Calculations on Mo2GaC in C2/m, no. 12 with PBEsol+DMFT yield a maximum dynamically screened moment of a d shell in the paramagnetic state of 0.136 μ_B, an instantaneous d-shell moment (maximum over sites) of 1.751 μ_B and a mass enhancement m*/m of 1.115.
Calculations on ordered Ga0.25Al1.75NAs in R3m, no. 160 with PET-OMAD-S (machine-learned potential) (remark: without LO-TO splitting) yield a maximum zone-center phonon frequency (no LO-TO splitting) of 715 cm⁻¹.